First-principles data

Ru$_2$Ir (space group P6$_3$/mmc) by optB88-vdW → electronic DOS in a window of about ±0.2 eV centered on the Fermi energy 0.814 states/eV per atom
BaCd$_2$AgSi (space group I4mm) by WC → electronic DOS in a window of about ±0.2 eV centered on the Fermi energy 0.361 states/eV per atom
Zr$_2$CAs (space group R3m), constrained to the Ti$_2$CAs lattice by PBEsol → electronic DOS in a window of about ±0.2 eV centered on the Fermi energy 0.517 states/eV per atom, average band velocity magnitude at E$_F$ 4.610 10⁵ m/s, isotropically averaged Drude plasma energy 5.099 eV, Drude plasma frequency for light polarized in the basal plane 4.634 eV, c-axis Drude plasma frequency 5.921 eV, product of resistivity and electron mean free path, averaged over directions 9.907 10⁻¹⁶ Ω m²
C$_5$Si$_3$ (space group Amm2) by WC → electronic DOS in a window of about ±0.2 eV centered on the Fermi energy 0.066 states/eV per atom
CaLuTeSe (space group R3m) by PBEsol → electronic DOS in a window of about ±0.2 eV centered on the Fermi energy 0.370 states/eV per atom, average band velocity magnitude at E$_F$ 6.045 10⁵ m/s, shear modulus (VRH average) 36.65 GPa, isotropic Young's modulus in the Voigt–Reuss–Hill (VRH) scheme 91.65 GPa, second-order elastic constant C$_{11}$ 107.9 GPa, second-order elastic constant C$_{12}$ 29.28 GPa
ZrCoPtZn (space group F$\bar{4}$3m), constrained to the ZrCoNiZn lattice by PBEsol+SOC → electronic DOS in a window of about ±0.2 eV centered on the Fermi energy 0.546 states/eV per atom, largest on-site spin moment 0.731 μB, maximum on-site orbital magnetic moment (absolute value) 0.017 μB
LaYAuPd (space group F-43m), on the lattice of LaYIrPd by HSE06 → electronic DOS in a window of about ±0.2 eV centered on the Fermi energy 0.614 states/eV per atom, average band velocity magnitude at E$_F$ 5.471 10⁵ m/s
TaW$_3$CN$_3$ (space group Pmm2), constrained to the VW$_3$CN$_3$ lattice by r2SCAN+SOC → electronic DOS in a window of about ±0.2 eV centered on the Fermi energy 0.330 states/eV per atom
Ta3Ni (space group P4/mmm) by OFR2 (remark: doubtful) → electronic DOS in a window of about ±0.2 eV centered on the Fermi energy 0.946 states/eV per atom, average band velocity magnitude at E$_F$ 2.896 10⁵ m/s
InTi$_2$Mo (space group P4/mmm) by LDA → electronic DOS in a window of about ±0.2 eV centered on the Fermi energy 0.732 states/eV per atom, average band velocity magnitude at E$_F$ 3.158 10⁵ m/s
In$_2$NAs (space group P$\bar{4}$m2), (001)-plane biaxial strain: -2.4% by PBEsol → electronic DOS in a window of about ±0.2 eV centered on the Fermi energy 0.241 states/eV per atom, average band velocity magnitude at E$_F$ 3.242 10⁵ m/s, isotropically averaged Drude plasma energy 1.761 eV, Drude plasma frequency for light polarized in the basal plane 1.914 eV, c-axis Drude plasma frequency 1.406 eV, product of resistivity and electron mean free path, averaged over directions 42.29 10⁻¹⁶ Ω m²
Ti$_2$Se$_3$ (space group R$\bar{3}$c), (0001)-plane biaxial strain: +0.5% by GFN1-xTB (tight binding) → electronic DOS in a window of about ±0.2 eV centered on the Fermi energy 4.010 states/eV per atom, strain energy per atom 0.310 meV/atom, ⟨σ$_∥$⟩ (tension positive) 0.532 GPa
RuRh$_2$Ga$_3$ (space group P4/mmm) by r2SCAN → electronic DOS in a window of about ±0.2 eV centered on the Fermi energy 0.265 states/eV per atom, isotropically averaged Drude plasma energy 4.808 eV, Drude plasma frequency for light polarized in the basal plane 4.868 eV, c-axis Drude plasma frequency 4.685 eV, product of resistivity and electron mean free path, averaged over directions 16.40 10⁻¹⁶ Ω m², bulk resistivity × MFP, basal plane 15.92 10⁻¹⁶ Ω m²
Y$_2$ZrN$_3$ (space group P$\bar{3}$m1), under an applied pressure of 12 GPa by HSE12s → electronic DOS in a window of about ±0.2 eV centered on the Fermi energy 0.157 states/eV per atom
Hf$_3$Te$_2$ (space group I4/mmm), +1.5% biaxial strain parallel to (001), zero out-of-plane strain by r2SCAN-L → electronic DOS in a window of about ±0.2 eV centered on the Fermi energy 0.509 states/eV per atom
Tl$_2$PBi (space group I$\bar{4}$2d), constrained to the In$_2$PBi lattice by r2SCAN → electronic DOS in a window of about ±0.2 eV centered on the Fermi energy 0.063 states/eV per atom